Computed values

The reaction 1/2 H2(g) → H(surface) on initially bare InP(110), after adsorbing 1.4 H per nm² (1.47 nm² cell) was studied in RPA@PBEsol//r2SCAN+rVV10 (remark: r2SCAN+rVV10 missed its lab check on metals), where its avg. reaction energy, zero to current coverage equals -0.10 eV. Within optB88-vdW//rev-vdW-DF2, CH3 on Ir(111) (A = 1.03 nm²) (remark: at best metastable in rev-vdW-DF2; a forced packing, past saturation) is found to have a mean adsorption energy per adsorbate at 13.6 per nm² (negative values mean binding) of -0.86 eV. Within ωB97X-D3(BJ), gaseous CFBr2I⁺ (doublet, cation of: dibromofluoroiodomethane) is found to have a zero-point energy correction of 0.254 eV, a lowest harmonic vibrational frequency of 123 1/cm and a highest vibrational frequency in the harmonic approximation of 1198 1/cm. Within PBEsol on r2SCAN geometries, a single Ga atom inserted into an amorphous SiCN:H network with 39 at.% H (+1 charge state, Fermi level at the middle of the gap, averaged over supercells using the most stable site in each) (remark: not checked against measurements; the glass is a bond-switching model; the glass settled further in some cells) is found to have an insertion energy relative to bulk Ga of 1.44 eV and a dissolution energy with respect to a free Ga atom of -1.62 eV. the reaction RhF* → Rh* + F* on Rh(111) precovered with 4.0 I per nm² (1.01 nm² cell) was studied in optB88-vdW//rev-vdW-DF2 (remark: this method puts whole depositions too far uphill), where its energy change of the surface reaction, each species adsorbed on its own equals 0.15 eV. Within PBEsol + Landauer transport, the Σ3 (110) twist grain boundary in fcc Al (remark: the same calculation in r2SCAN missed its lab check) is found to have an ASR (area-specific resistance) of 0.360 fΩ m², an electron reflection coefficient R (mean) of 34.3 % and a Landauer G/A of 0.9522 ×10¹⁵ S/m². Within scalar-relativistic r2SCAN, an isolated pair of neutral Tc and Pt atoms (lowest electronic state found, classical scattering by the repulsive part of the potential, by centre-of-mass energy) (remark: not checked against measurements) is found to have a diffusion cross section at 100 eV of 4.94 Å², a diffusion cross section at 300 eV of 3.35 Å², a diffusion cross section at 1000 eV of 2.01 Å² and a diffusion cross section at 3000 eV of 1.13 Å². Within RPBE//r2SCAN+rVV10, the reaction PH3(g) + Cl* → PH2* + HCl(g) (exchange with a surface group; the two bonds swap partners) at a surface Si atom on Cl-terminated Si(110) (surface supercell of 1.25 nm²) (remark: not checked against measurements; includes the strain of a crowded layer) is found to have an E_ads before reaction (negative = bound) of 0.08 eV, a reaction energy with both reactants and products at infinite separation of 0.67 eV, a ΔE_rxn from the separated reactants to the adsorbed products, prior to desorption of 0.69 eV and an energy required to desorb the gaseous product of -0.02 eV. Within rev-vdW-DF2, the reaction Al(CH3)3* → Al(CH3)2* + CH3* on Al-terminated RuAl(100) precovered with 1.9 tmm per nm² (1.07 nm² cell, tmm: trimethylenemethane) is found to have a breaking Al-C bond distance at the TS of 3.77 Å, an imaginary frequency of the transition state (magnitude, rigid slab) of 80 1/cm and a ΔZPE‡ (forward) of -0.01 eV. Within HSE06, antisite N on the Si sublattice in β-silicon nitride (total magnetic moment 1 μB for q = +2 and 0 μB for q = +1) (remark: a lower electronic state was found; one vibration describes it poorly; from an extrapolated curve; such values missed their lab check) is found to have an electron–phonon coupling strength (Huang–Rhys factor) in charge state +2, from the geometry of charge state +1 of 45. the cleavage of the Si-N bond in Si(NH2)3-N(SiH3)2 (Si3N4 cluster model) by aqueous HF in the presence of HCl (3 additional explicit water molecules, 1 M preassociated etchant, associative pathway) was studied in ωB97M-V/C-PCM//B3LYP-D4 (remark: this method missed its lab check; probably overstates the barrier, as another protonated group would leave first; ωB97M-V's Si-N barriers are far below those from measured etch rates), where its activation free energy at 25 °C (largest rise from the reactants or any earlier minimum) equals 91.3 kJ mol⁻¹ and its log₁₀(k_TST/s⁻¹) per bond (25 °C, [preassociated etchant] = 1 M) equals -3.2. interstitial H solute at the θ-CuAl2 symmetric tilt grain boundary with boundary plane (112) and tilt axis [1-10] (1.21 at/nm² of solute) was studied in PBEsol + Landauer transport (remark: the same calculation in r2SCAN missed its lab check on pure metals' clean boundaries; may include another fault beside the boundary; a lower structure may exist; may not be converged), where its solute-induced increase in specific grain boundary resistance equals 0.051 fΩ m², its ASR (area-specific resistance) equals 0.567 fΩ m², its electron reflection coefficient R (mean) equals 36.8 % and its Landauer G/A equals 0.6491 ×10¹⁵ S/m². Within transition-state theory with Eckart tunneling on r2SCAN-D4//ωB97X-D3(BJ), the homogeneous gas reaction in which NbBr5 and Al(C2H5)3 swap ligands to yield Nb(C2H5)Br4 and Al(C2H5)2Br (remark: not checked against measurements; overstated, as the saddle lies below the reactants) is found to have a log₁₀ of the second-order rate constant (cm³ molecule⁻¹ s⁻¹) in the infinite-pressure limit at 100 °C of -10.3, a log₁₀ of the second-order rate constant (cm³ molecule⁻¹ s⁻¹) in the infinite-pressure limit at 200 °C of -11.5, a log₁₀ of the second-order rate constant (cm³ molecule⁻¹ s⁻¹) in the infinite-pressure limit at 300 °C of -12.4 and a log₁₀ of the second-order rate constant (cm³ molecule⁻¹ s⁻¹) in the infinite-pressure limit at 400 °C of -12.9. CGeV3 (Cmcm, No. 63) (r²SCAN meta-GGA geometry, axes labelled b, c, a from longest to shortest) was studied in PBEsol, where its areal ballistic conductance for transport normal to the (111) plane equals 0.463 ×10¹⁵ S/m². Within PBEsol + Boltzmann transport with a constant mean free path, BaOs4Sb12 (Im-3, No. 204) (r2SCAN-optimized geometry) (remark: the same calculation in r2SCAN missed its lab check) is found to have a low-field Hall coefficient R0 at T = 295 K of 4.93 ×10⁻¹⁰ m³/C. Within HISS, a Ge dangling bond (backed by two Ge and one Si) with added H near the interface of SiO2 on relaxed Si0.25Ge0.75(001) (depth in Si0.25Ge0.75 = 0.5 Å, relative to interface 2) (remark: one site in one model; a lower structure may be missing; the same calculation in HSE06 missed its lab check) is found to have a hydrogen binding energy (positive when bound, relative to the free atom) for a charge-conserving reaction at q = 0 of 3.26 eV, a binding energy relative to an isolated H atom (positive if bound) with the Fermi level at the valence band maximum of Si0.25Ge0.75 of 3.26 eV, a binding energy relative to an isolated H atom with the Fermi level at midgap of Si0.25Ge0.75 (positive = bound) of 3.26 eV and a binding energy relative to an isolated H atom with the Fermi level at the conduction band minimum of Si0.25Ge0.75 (positive = bound) of 2.78 eV. Within ωB97M-V//ωB97X-D3(BJ), gaseous LaI2(OH) (name: hydroxodiiodolanthanum) is found to have an energy change on relaxation and rearrangement of the cation after vertical ionization of -1.15 eV and an anion relaxation energy (E_relaxed − E_neutral geometry) of -0.13 eV. Within HSE06 ΔSCF on r2SCAN+rVV10 geometries, a surface Hf atom (bonded to 6 O, and to N of the adsorbate; 1.6 Å below the adsorbate-free surface's top heavy atom) beside intact adsorbed (3-aminopropyl)triethoxysilane on hydroxylated (-111) surface of monoclinic HfO2 with 2.3 terminal and 2.3 bridging OH groups per nm² (adsorbed at an areal density of 0.76/nm²) (remark: its lab check passed, but had no case like this; partly dissociated, with a bond stretched by over 18%; a bond of the surface opens; less sure for a transition metal in a compound) is found to have a XPS chemical shift of Hf 4f7/2 from the substrate component of 0.10 eV. Within PBEsol ΔSCF on r2SCAN+rVV10 geometries, a surface O atom (bonded to Zn and Ga, and to Al of the adsorbate; 0.4 Å below the adsorbate-free surface's top heavy atom) beside intact adsorbed AlMe2(OiPr) on amorphous InGaZnO4 surface with OH at an areal density of 6.9 nm⁻² (adsorbed at an areal density of 0.86/nm²) (remark: its lab check passed, but had no case like this; one small patch, and a learned potential made the glass; the surface is metastable, as it has a lower form; a bond of the surface opens) is found to have an O 1s core-electron binding energy (CEBE) from the adsorbate-free substrate's vacuum level on a scale anchored to one measured line of 535.21 eV and a XPS chemical shift of O 1s from the substrate component of 0.56 eV. Within transition-state theory on HSE06-D3(BJ)//r2SCAN+rVV10, MoCl5 adsorbed on a full inhibitor layer of isopropanol (bound by iPrOH + OH* → C3H7O* + H2O; 3.6 per nm²), less one molecule per cell, on a-Al2O3 slab with 7.2 surface OH per nm² (supercell area of 1.11 nm²) (remark: not checked against measurements; one patch of a glass that a learned potential made; the slab has a lower form; with estimated vibrations) is found to have a kB T² d ln k_des/dT for molecular desorption at 400 °C of 0.89 eV, a decadic logarithm of the molecular desorption rate constant in s⁻¹ at 250 °C of 10.7 and a decadic logarithm of the molecular desorption rate constant in s⁻¹ at 400 °C of 12.6. the gas-phase reaction Mo(MeCp)(CO)2(NO) + Si(NH2)4 → Mo(NH2)(CO)2(NO) + Si(NH2)3(cyclo[C(CH3)CHCHCHCH]) (second reactant: a molecular model of an amino group; surface modeled: silicon nitride) was studied in ωB97M-V//ωB97X-D3(BJ) (remark: not checked against measurements; another of the model's groups binds in the highest saddle, which may lie too low), where its 298 K enthalpy of the transition structure for elementary step 2 of 2 on the singlet PES relative to infinitely separated reactants equals 143.7 kJ mol⁻¹. Within optB88-vdW//rev-vdW-DF2, atomic N adsorbed on Hf/N-terminated HfN(100) (remark: the same calculation in rev-vdW-DF2 missed its lab check; the program warned about an electronic state) is found to have an E_form using NH3 gas and H2 gas as references of 0.97 eV. Within LDA, wurtzite AlN with Y on 16.7% of the cation sites ((0001) film at -2% biaxial strain, one quasi-random Al40Y8N48 cell, lowest unconstrained path found for polarization reversal in 48 formula units) (remark: not checked against measurements) is found to have an energy barrier to polarisation reversal, ΔEb of 67.5 meV per formula unit. Within ωB97M-V/SMD//B3LYP-D4, the aqueous cleavage of the Si-F bond of SiH2(SiH3)-F (a cluster model of silicon after a halogen's etch) by OH⁻ (3 further explicit waters, etchant at 1 mol/L, associative path) (remark: this method missed its lab check; no saddle was found, so a constrained structure stands in for it; in ωB97M-V/SMD it lies below a neighboring minimum, so is no barrier from that side) is found to have a Gibbs free energy of the first transition state (Si-O bond formation and H transfer) relative to the separated reactants at 25 °C of 32.2 kJ mol⁻¹.